Computed values

r2SCAN + Boltzmann transport with a constant mean free path run on BBaPd4 (Pnma, orthorhombic), after r2SCAN structural relaxation, unit cell with b < a < c (remark: not checked against measurements) finished: transverse orbital magnetoresistance Δρ/ρ at Bλ = 100 T nm (averaged over three axes) = 4.4 %, transverse orbital magnetoresistance Δρ/ρ at Bλ = 1000 T nm (averaged over three axes) = 110 %, longitudinal orbital MR (three-axis average, field × mean free path = 100 T nm) = 2.4 %, longitudinal orbital MR (three-axis average, field × mean free path = 1000 T nm) = 39 %
HSE06 + Boltzmann transport with a constant mean free path run on Heusler GaNi2Ti, geometry optimized at the r²SCAN level (remark: not checked against measurements; the lattice has imaginary phonons at 295 K in one or more functionals) finished: transverse orbital magnetoresistance Δρ/ρ at Bλ = 100 T nm (averaged over three axes) = 1.4 %, transverse orbital magnetoresistance Δρ/ρ at Bλ = 1000 T nm (averaged over three axes) = 33 %, longitudinal orbital MR (three-axis average, field × mean free path = 100 T nm) = 0.95 %, longitudinal orbital MR (three-axis average, field × mean free path = 1000 T nm) = 13 %
r2SCAN + SOC + Boltzmann transport with a constant mean free path run on IrTe2 (C2, monoclinic), after r2SCAN structural relaxation, unit cell with b < a < c (remark: not checked against measurements; without dispersion, so weakly bound layers or chains may lie too far apart) finished: transverse orbital magnetoresistance Δρ/ρ at Bλ = 100 T nm (averaged over three axes) = 4.1 %, transverse orbital magnetoresistance Δρ/ρ at Bλ = 1000 T nm (averaged over three axes) = 150 %, longitudinal orbital MR (three-axis average, field × mean free path = 100 T nm) = 2.4 %, longitudinal orbital MR (three-axis average, field × mean free path = 1000 T nm) = 44 %
LAK + Boltzmann transport with a constant mean free path run on CdNa2Sn (P63/mmc, hexagonal), geometry optimized at the r²SCAN level (remark: not checked against measurements; its Fermi surface is small, so slight doping could change this greatly) finished: transverse orbital magnetoresistance Δρ/ρ at Bλ = 100 T nm (averaged over three axes) = 8.3 %, transverse orbital magnetoresistance Δρ/ρ at Bλ = 1000 T nm (averaged over three axes) = 230 %, longitudinal orbital MR (three-axis average, field × mean free path = 100 T nm) = 0.28 %, longitudinal orbital MR (three-axis average, field × mean free path = 1000 T nm) = 4.0 %
r2SCAN + Boltzmann transport with a constant mean free path run on β-NbPd3, r2SCAN-relaxed structure, c < a < b (remark: not checked against measurements) finished: transverse orbital magnetoresistance Δρ/ρ at Bλ = 100 T nm (averaged over three axes) = 1.6 %, transverse orbital magnetoresistance Δρ/ρ at Bλ = 1000 T nm (averaged over three axes) = 53 %, longitudinal orbital MR (three-axis average, field × mean free path = 100 T nm) = 0.50 %, longitudinal orbital MR (three-axis average, field × mean free path = 1000 T nm) = 8.9 %
r2SCAN + SOC + Boltzmann transport with a constant mean free path run on AlLi2Pd (F-43m, cubic), geometry optimized at the r²SCAN level (remark: not checked against measurements) finished: transverse orbital magnetoresistance Δρ/ρ at Bλ = 100 T nm (averaged over three axes) = 0.42 %, transverse orbital magnetoresistance Δρ/ρ at Bλ = 1000 T nm (averaged over three axes) = 18 %, longitudinal orbital MR (three-axis average, field × mean free path = 100 T nm) = 0.17 %, longitudinal orbital MR (three-axis average, field × mean free path = 1000 T nm) = 6.1 %
r2SCAN + Boltzmann transport with a constant mean free path run on Ca2InN (Cmcm, orthorhombic), r2SCAN-optimized geometry with lattice parameters a < c < b (remark: not checked against measurements) finished: transverse orbital magnetoresistance Δρ/ρ at Bλ = 100 T nm (averaged over three axes) = 1.6 %, transverse orbital magnetoresistance Δρ/ρ at Bλ = 1000 T nm (averaged over three axes) = 63 %, longitudinal orbital MR (three-axis average, field × mean free path = 100 T nm) = 0.40 %, longitudinal orbital MR (three-axis average, field × mean free path = 1000 T nm) = 14 %
HSE06 + Boltzmann transport with a constant mean free path run on Ir3Mo (P63/mmc, hexagonal), geometry optimized at the r²SCAN level (remark: not checked against measurements) finished: transverse orbital magnetoresistance Δρ/ρ at Bλ = 100 T nm (averaged over three axes) = 0.82 %, transverse orbital magnetoresistance Δρ/ρ at Bλ = 1000 T nm (averaged over three axes) = 28 %, longitudinal orbital MR (three-axis average, field × mean free path = 100 T nm) = 0.20 %, longitudinal orbital MR (three-axis average, field × mean free path = 1000 T nm) = 4.7 %
r2SCAN + SOC + Boltzmann transport with a constant mean free path run on GeLuPt (Pnma, orthorhombic), after r2SCAN structural relaxation, unit cell with b < a < c (remark: not checked against measurements) finished: transverse orbital magnetoresistance Δρ/ρ at Bλ = 100 T nm (averaged over three axes) = 3.1 %, transverse orbital magnetoresistance Δρ/ρ at Bλ = 1000 T nm (averaged over three axes) = 74 %, longitudinal orbital MR (three-axis average, field × mean free path = 100 T nm) = 1.2 %, longitudinal orbital MR (three-axis average, field × mean free path = 1000 T nm) = 19 %
r2SCAN + Boltzmann transport with a constant mean free path run on AsB2Ir5Mg2 (P4/mbm, tetragonal), geometry optimized at the r²SCAN level (remark: not checked against measurements) finished: transverse orbital magnetoresistance Δρ/ρ at Bλ = 100 T nm (averaged over three axes) = 4.7 %, transverse orbital magnetoresistance Δρ/ρ at Bλ = 1000 T nm (averaged over three axes) = 76 %, longitudinal orbital MR (three-axis average, field × mean free path = 100 T nm) = 3.6 %, longitudinal orbital MR (three-axis average, field × mean free path = 1000 T nm) = 45 %
HSE06 + Boltzmann transport with a constant mean free path run on Ga3Lu (Pm-3m, cubic), geometry optimized at the r²SCAN level (remark: not checked against measurements) finished: transverse orbital magnetoresistance Δρ/ρ at Bλ = 100 T nm (averaged over three axes) = 1.5 %, transverse orbital magnetoresistance Δρ/ρ at Bλ = 1000 T nm (averaged over three axes) = 37 %, longitudinal orbital MR (three-axis average, field × mean free path = 100 T nm) = 1.1 %, longitudinal orbital MR (three-axis average, field × mean free path = 1000 T nm) = 23 %
PBEsol + Boltzmann transport with a constant mean free path run on Bi2Pd5 (C2/m, monoclinic), crystal structure from r²SCAN, cell edges b, c, a in order of increasing length (remark: not checked against measurements) finished: transverse orbital magnetoresistance Δρ/ρ at Bλ = 100 T nm (averaged over three axes) = 4.0 %, transverse orbital magnetoresistance Δρ/ρ at Bλ = 1000 T nm (averaged over three axes) = 76 %, longitudinal orbital MR (three-axis average, field × mean free path = 100 T nm) = 2.3 %, longitudinal orbital MR (three-axis average, field × mean free path = 1000 T nm) = 33 %
r2SCAN + SOC + Boltzmann transport with a constant mean free path run on Nb3Ir (Pm-3n), r2SCAN structure (remark: not checked against measurements) finished: transverse orbital magnetoresistance Δρ/ρ at Bλ = 100 T nm (averaged over three axes) = 1.6 %, transverse orbital magnetoresistance Δρ/ρ at Bλ = 1000 T nm (averaged over three axes) = 38 %, longitudinal orbital MR (three-axis average, field × mean free path = 100 T nm) = 0.65 %, longitudinal orbital MR (three-axis average, field × mean free path = 1000 T nm) = 5.7 %
r2SCAN + Boltzmann transport with a constant mean free path run on V3GeC (Cmcm), r2SCAN structure, axes a < c < b (remark: not checked against measurements) finished: transverse orbital magnetoresistance Δρ/ρ at Bλ = 100 T nm (averaged over three axes) = 2.3 %, transverse orbital magnetoresistance Δρ/ρ at Bλ = 1000 T nm (averaged over three axes) = 50 %, longitudinal orbital MR (three-axis average, field × mean free path = 100 T nm) = 0.87 %, longitudinal orbital MR (three-axis average, field × mean free path = 1000 T nm) = 16 %
LAK + Boltzmann transport with a constant mean free path run on Pt3Tl2 (P63/mmc, hexagonal), geometry optimized at the r²SCAN level (remark: not checked against measurements) finished: transverse orbital magnetoresistance Δρ/ρ at Bλ = 100 T nm (averaged over three axes) = 2.8 %, transverse orbital magnetoresistance Δρ/ρ at Bλ = 1000 T nm (averaged over three axes) = 91 %, longitudinal orbital MR (three-axis average, field × mean free path = 100 T nm) = 0.65 %, longitudinal orbital MR (three-axis average, field × mean free path = 1000 T nm) = 11 %
LAK + Boltzmann transport with a constant mean free path run on TaPd2 (Immm), r2SCAN structure, axes a < b < c (remark: not checked against measurements) finished: transverse orbital magnetoresistance Δρ/ρ at Bλ = 100 T nm (averaged over three axes) = 0.45 %, transverse orbital magnetoresistance Δρ/ρ at Bλ = 1000 T nm (averaged over three axes) = 16 %, longitudinal orbital MR (three-axis average, field × mean free path = 100 T nm) = 0.41 %, longitudinal orbital MR (three-axis average, field × mean free path = 1000 T nm) = 12 %
PBEsol + Boltzmann transport with a constant mean free path run on CaCuP (P63/mmc, hexagonal), geometry optimized at the r²SCAN level (remark: not checked against measurements; it has a gap, or nearly one, in some functional, so may be no metal) finished: transverse orbital magnetoresistance Δρ/ρ at Bλ = 100 T nm (averaged over three axes) = 2.1 %, transverse orbital magnetoresistance Δρ/ρ at Bλ = 1000 T nm (averaged over three axes) = 140 %, longitudinal orbital MR (three-axis average, field × mean free path = 100 T nm) = 0.11 %, longitudinal orbital MR (three-axis average, field × mean free path = 1000 T nm) = 2.4 %
PBEsol + Boltzmann transport with a constant mean free path run on GaNTi2 (P63/mmc, hexagonal), geometry optimized at the r²SCAN level (remark: not checked against measurements) finished: transverse orbital magnetoresistance Δρ/ρ at Bλ = 100 T nm (averaged over three axes) = 1.7 %, transverse orbital magnetoresistance Δρ/ρ at Bλ = 1000 T nm (averaged over three axes) = 40 %, longitudinal orbital MR (three-axis average, field × mean free path = 100 T nm) = 0.60 %, longitudinal orbital MR (three-axis average, field × mean free path = 1000 T nm) = 10 %
HSE06 + Boltzmann transport with a constant mean free path run on Br3GaLa3 (Pm-3m, cubic), geometry optimized at the r²SCAN level (remark: not checked against measurements; without dispersion, so weakly bound layers or chains may lie too far apart) finished: transverse orbital magnetoresistance Δρ/ρ at Bλ = 100 T nm (averaged over three axes) = 1.4 %, transverse orbital magnetoresistance Δρ/ρ at Bλ = 1000 T nm (averaged over three axes) = 41 %, longitudinal orbital MR (three-axis average, field × mean free path = 100 T nm) = 0.42 %, longitudinal orbital MR (three-axis average, field × mean free path = 1000 T nm) = 4.5 %
PBEsol + Boltzmann transport with a constant mean free path run on La2PI2 (P-3m1), r2SCAN structure (remark: not checked against measurements; without dispersion, so weakly bound layers or chains may lie too far apart) finished: transverse orbital magnetoresistance Δρ/ρ at Bλ = 100 T nm (averaged over three axes) = 0.52 %, transverse orbital magnetoresistance Δρ/ρ at Bλ = 1000 T nm (averaged over three axes) = 34 %, longitudinal orbital MR (three-axis average, field × mean free path = 100 T nm) = 0.22 %, longitudinal orbital MR (three-axis average, field × mean free path = 1000 T nm) = 14 %
r2SCAN + SOC + Boltzmann transport with a constant mean free path run on Ge6Lu4Rh7 (Im-3m, cubic), geometry optimized at the r²SCAN level (remark: not checked against measurements) finished: transverse orbital magnetoresistance Δρ/ρ at Bλ = 100 T nm (averaged over three axes) = 2.1 %, transverse orbital magnetoresistance Δρ/ρ at Bλ = 1000 T nm (averaged over three axes) = 56 %, longitudinal orbital MR (three-axis average, field × mean free path = 100 T nm) = 0.98 %, longitudinal orbital MR (three-axis average, field × mean free path = 1000 T nm) = 18 %
PBEsol + Boltzmann transport with a constant mean free path run on Heusler Ni2ScSn (Fm-3m, cubic), geometry optimized at the r²SCAN level (remark: not checked against measurements) finished: transverse orbital magnetoresistance Δρ/ρ at Bλ = 100 T nm (averaged over three axes) = 1.5 %, transverse orbital magnetoresistance Δρ/ρ at Bλ = 1000 T nm (averaged over three axes) = 37 %, longitudinal orbital MR (three-axis average, field × mean free path = 100 T nm) = 0.81 %, longitudinal orbital MR (three-axis average, field × mean free path = 1000 T nm) = 16 %
r2SCAN + Boltzmann transport with a constant mean free path run on SrTl (Pm-3m, cubic), geometry optimized at the r²SCAN level (remark: not checked against measurements) finished: transverse orbital magnetoresistance Δρ/ρ at Bλ = 100 T nm (averaged over three axes) = 1.2 %, transverse orbital magnetoresistance Δρ/ρ at Bλ = 1000 T nm (averaged over three axes) = 27 %, longitudinal orbital MR (three-axis average, field × mean free path = 100 T nm) = 0.23 %, longitudinal orbital MR (three-axis average, field × mean free path = 1000 T nm) = 3.4 %
r2SCAN + Boltzmann transport with a constant mean free path run on CaCu5-type Cu5La, geometry optimized at the r²SCAN level (remark: not checked against measurements) finished: transverse orbital magnetoresistance Δρ/ρ at Bλ = 100 T nm (averaged over three axes) = 2.4 %, transverse orbital magnetoresistance Δρ/ρ at Bλ = 1000 T nm (averaged over three axes) = 54 %, longitudinal orbital MR (three-axis average, field × mean free path = 100 T nm) = 1.1 %, longitudinal orbital MR (three-axis average, field × mean free path = 1000 T nm) = 17 %
r2SCAN + SOC + Boltzmann transport with a constant mean free path run on SnSr (Cmcm, orthorhombic), r2SCAN-relaxed structure, c < a < b (remark: not checked against measurements) finished: transverse orbital magnetoresistance Δρ/ρ at Bλ = 100 T nm (averaged over three axes) = 1.3 %, transverse orbital magnetoresistance Δρ/ρ at Bλ = 1000 T nm (averaged over three axes) = 42 %, longitudinal orbital MR (three-axis average, field × mean free path = 100 T nm) = 0.32 %, longitudinal orbital MR (three-axis average, field × mean free path = 1000 T nm) = 7.1 %
LAK + Boltzmann transport with a constant mean free path run on LaPdTl (P-62m, hexagonal), geometry optimized at the r²SCAN level (remark: not checked against measurements) finished: transverse orbital magnetoresistance Δρ/ρ at Bλ = 100 T nm (averaged over three axes) = 2.2 %, transverse orbital magnetoresistance Δρ/ρ at Bλ = 1000 T nm (averaged over three axes) = 52 %, longitudinal orbital MR (three-axis average, field × mean free path = 100 T nm) = 1.1 %, longitudinal orbital MR (three-axis average, field × mean free path = 1000 T nm) = 21 %
PBEsol + Boltzmann transport with a constant mean free path run on Ba2Bi3 (Immm, orthorhombic), r2SCAN-optimized geometry with lattice parameters a < b < c (remark: not checked against measurements; without dispersion, so weakly bound layers or chains may lie too far apart) finished: transverse orbital magnetoresistance Δρ/ρ at Bλ = 100 T nm (averaged over three axes) = 2.2 %, transverse orbital magnetoresistance Δρ/ρ at Bλ = 1000 T nm (averaged over three axes) = 48 %, longitudinal orbital MR (three-axis average, field × mean free path = 100 T nm) = 1.3 %, longitudinal orbital MR (three-axis average, field × mean free path = 1000 T nm) = 20 %
r2SCAN + Boltzmann transport with a constant mean free path run on As2Ru2Sr (I4/mmm, tetragonal), geometry optimized at the r²SCAN level (remark: not checked against measurements) finished: transverse orbital magnetoresistance Δρ/ρ at Bλ = 100 T nm (averaged over three axes) = 0.46 %, transverse orbital magnetoresistance Δρ/ρ at Bλ = 1000 T nm (averaged over three axes) = 18 %, longitudinal orbital MR (three-axis average, field × mean free path = 100 T nm) = 0.076 %, longitudinal orbital MR (three-axis average, field × mean free path = 1000 T nm) = 2.0 %
LAK + Boltzmann transport with a constant mean free path run on AlC3Y3 (Pmma, orthorhombic), after r2SCAN structural relaxation, unit cell with b < a < c (remark: not checked against measurements; without dispersion, so weakly bound layers or chains may lie too far apart) finished: transverse orbital magnetoresistance Δρ/ρ at Bλ = 100 T nm (averaged over three axes) = 0.77 %, transverse orbital magnetoresistance Δρ/ρ at Bλ = 1000 T nm (averaged over three axes) = 34 %, longitudinal orbital MR (three-axis average, field × mean free path = 100 T nm) = 0.26 %, longitudinal orbital MR (three-axis average, field × mean free path = 1000 T nm) = 6.3 %
r2SCAN + Boltzmann transport with a constant mean free path run on InLa2Si2 (Pbam, orthorhombic), r2SCAN-relaxed structure, c < a < b (remark: not checked against measurements) finished: transverse orbital magnetoresistance Δρ/ρ at Bλ = 100 T nm (averaged over three axes) = 2.7 %, transverse orbital magnetoresistance Δρ/ρ at Bλ = 1000 T nm (averaged over three axes) = 51 %, longitudinal orbital MR (three-axis average, field × mean free path = 100 T nm) = 1.3 %, longitudinal orbital MR (three-axis average, field × mean free path = 1000 T nm) = 21 %
r2SCAN + SOC + Boltzmann transport with a constant mean free path run on B12Hf (Fm-3m, cubic), geometry optimized at the r²SCAN level (remark: not checked against measurements) finished: transverse orbital magnetoresistance Δρ/ρ at Bλ = 100 T nm (averaged over three axes) = 0.25 %, transverse orbital magnetoresistance Δρ/ρ at Bλ = 1000 T nm (averaged over three axes) = 12 %, longitudinal orbital MR (three-axis average, field × mean free path = 100 T nm) = 0.12 %, longitudinal orbital MR (three-axis average, field × mean free path = 1000 T nm) = 5.2 %
PBEsol + Boltzmann transport with a constant mean free path run on Al3LaNi2 (Cmcm, orthorhombic), crystal structure from r²SCAN, lattice constants ordered c < b < a (remark: not checked against measurements) finished: transverse orbital magnetoresistance Δρ/ρ at Bλ = 100 T nm (averaged over three axes) = 2.3 %, transverse orbital magnetoresistance Δρ/ρ at Bλ = 1000 T nm (averaged over three axes) = 55 %, longitudinal orbital MR (three-axis average, field × mean free path = 100 T nm) = 1.4 %, longitudinal orbital MR (three-axis average, field × mean free path = 1000 T nm) = 22 %